First-principles data

Si dangling bond with three Si back-bonds in the near-interface region of Si(001) covered by Al2O3, 0.5 Å into the Si from interface 2, the lower (001) face of Si against Al2O3, total charge 0, reaction: Si-H + H2O → Si-OH + H2
functional: r²SCAN+rVV10
remark: one path at one site in one model; the reactants have a lower arrangement; not checked against measurements
initial-state energy relative to the isolated neutral passivated site and gas-phase H2O: -0.58 eV

SiO2 on Si0.75Ge0.25(001) strained to Si, Si dangling bond (backed by two Si and one Ge, a centre of the Pb family) near the interface, 0.9 Å into the Si0.75Ge0.25 from interface 1, total charge 0, reaction: Si-F + H2O → Si-OH + HF
functional: r2SCAN
remark: one path at one site in one model; the reactants have a lower arrangement; not checked against measurements
initial-state energy relative to the isolated neutral passivated site and gas-phase H2O: -0.03 eV